{"compound": "cadmium diarsenide", "space_group": "I4_122", "system": "uniaxial strain ε = -1.6% along [001]", "method": "PBEsol", "strain energy [meV per atom]": 1.211, "axial stress under uniaxial loading (tensile positive) [GPa]": -0.984}
{"compound": "MgCd4O5", "space_group": "I-4", "system": "-1.5% uniaxial strain along [001]", "method": "PBEsol", "strain energy [meV per atom]": 0.285, "axial stress under uniaxial loading (tensile positive) [GPa]": -0.387}
{"compound": "PtS2Cl2", "space_group": "C2/m", "system": "uniaxial strain ε = +2.4% along [010]", "method": "PET-MAD-S 1.6+D3(BJ) (machine-learned potential)", "strain energy [meV per atom]": 3.102, "axial stress under uniaxial loading (tensile positive) [GPa]": 2.027}
{"compound": "Cu2ZnSnS4", "space_group": "I-4", "system": "-2.4% biaxial strain in the (001) plane", "method": "PET-OMat-S (machine-learned potential)", "strain energy [meV per atom]": 5.817, "direction-averaged in-plane stress σ_ip (positive for tension) [GPa]": -1.934}